{"compound": "WCl₆", "space_group": "R3̄, no. 148", "method": "DFT (r2SCAN)", "density [g/cm³]": 3.41, "energy above competing phases [meV/atom]": -138, "cohesive energy [eV/atom]": 3.31, "experiment": "density 3.52 g/cm³ (288 to 298 K)"}